N on O's site with added H near the interface of amorphous SiO2 on amorphous InGaZnO4, 6.3 Å into the amorphous InGaZnO4 from interface 2; r²SCAN (remark: one site in one model; includes a wider rearrangement of the stack; an unsure charge correction; its depth differs with its charge; the passivant doesn't stay bonded at the defect; not checked against measurements); binding energy relative to interstitial H 6.0 Å into amorphous InGaZnO₄, bound positive, Fermi level at the amorphous InGaZnO₄ valence band edge 0.20 eV; E_b(H) referenced to H interstitial 6.0 Å inside a-InGaZnO₄, bound > 0, E_F = midgap of a-InGaZnO₄ 0.20 eV